First-principles data

- CaIn2O6Sn (No. 146), neutral point defect Ca_i, 30-atom supercell, referenced to the pure elements: PBEsol formation energy 0.14 eV
- Cd4S6SeZn3 (No. 160), neutral point defect V_Cd (site 1 of 4), 42-atom supercell, referenced to the pure elements: LDA (remark: doubtful: it includes the strain energy of another functional's geometry) formation energy 3.99 eV